DFT results

| Compound | Method | Remark | Nearest-neighbor Al distance at the lowest-energy site [Å] | Height above the topmost atom of the clean surface at the most stable adsorption site [Å] | Bader charge at the preferred adsorption site [e] | Absolute value of the Hirshfeld-projected spin moment on the adatom, most stable site [μB] |
|---|---|---|---|---|---|---|
| Cr adatom on Al(110) | r²SCAN+rVV10 | the adatom is metastable, as it's lower once it enters or rearranges the surface | 2.61 | 1.21 | -0.05 | 4.10 |